Computed values

r²SCAN+rVV10 gives a surface Ir atom (bonded to 9 Ir, and to Cl and Si of the adsorbate; 0.1 Å above the adsorbate-free surface's top heavy atom) beside reacted SiHCl3 (split into Cl2Si (on Ir), H (on Ir) and Cl (on Ir)) on bare Ir(111) (coverage 0.98 per nm²) (remark: other products may be lower) a shortest bond length Ir-Ir of 2.66 Å, a longest bond length Ir-Ir of 2.81 Å, a bond length Ir-Cl (to the adsorbate) of 2.64 Å and a bond length Ir-Si (to the adsorbate) of 2.89 Å.